sulvanite-type Cu3TaSe4, uniaxial strain ∥ [111]: +2.4% by optB88-vdW -> volume 23.5 Å³/atom